Calculated properties

DFT (r2SCAN) gives GeP4SiZn2 [I-4] an average ε_∞ of 10.02 and a directionally averaged long-wavelength refractive index of 3.166.
LDA (VWN) predicts that As2Ga3N [I-4m2] has a calculated bandgap of 0.00 eV.
DFT (LDA) predicts that AgCuIn4 [P4/mmm] has a volume per atom of 21.4 A^3/atom.
DFT (r2SCAN) predicts that AgAuEu2Mg4 [Amm2] has an enthalpy of formation of -0.38 eV per atom.
DFT-PBEsol predicts that zinc telluride [F-43m] (under +4.5% shear between [001] and [110]) has a min. optical phonon freq. at Γ (imag. as negative) of 178.0 1/cm.
DFT-PBEsol predicts that Rb2TeO2F4 [C2/m] has an enthalpy of formation of -2.08 eV per atom.
hybrid DFT (HSE06) predicts that Ge2HfTa2Zr [I4mm] has an enthalpy of formation of -0.72 eV per atom.
DFT-PBEsol predicts that Ag2PbGeS2Se2 [C2] (remark: doubtful) has a static dielectric constant κ of 31.3.
PET-OMAD-S (machine-learned potential) predicts that Hf2Li3Se6Zr [P-31m] has a B_0 of 53 GPa.
SCAN+rVV10 predicts that InLaSiSn [Pmmm] has a density of states within about 0.2 eV of the Fermi energy of 0.472 states/eV per atom and a Fermi velocity averaged over the Fermi surface of 7.509 10⁵ m/s.
rVV10 predicts that SeSnTe [P-3m1] has a density of states within about 0.2 eV of the Fermi energy of 0.658 states/eV per atom.
rVV10 gives ordered In1.5Al0.5S3 [Cm] a m_h* (harmonic average over directions) of 1.296 m_e.
DFT (r2SCAN) gives B7N4P3 [I-4m2] a volume per atom of 8.1 A^3/atom.
Experimentally, ZnGeO3 (ilmenite type, high-pressure phase, R-3) has a = 4.957, c = 13.86 Å. DFT (r2SCAN) predicts that ilmenite-type zinc metagermanate [R-3] (-2.4% equibiaxial strain in (0001)) has a cell parameter a of 4.847 Å, a cell parameter along the c axis of 14.11 Å, a density ρ of 6.457 g/cm3, a mean nearest-neighbor separation of 1.874 Å, a distance from zinc to the closest atom in its first coordination shell of 1.976 Å and a longest Zn–X distance (X = first-shell neighbor) of 1.976 Å.
DFT-PBEsol predicts that Ga4Al3Sb7 [R3m] has a volume per atom of 28.8 A^3/atom.
hybrid DFT (HSE06) predicts that Al3BNP3 [Cm] (under 4 GPa pressure) has a longest B–X distance (X = first-shell neighbor) of 1.598 Å and a relative change in volume ΔV/V_0 of -3.293 %.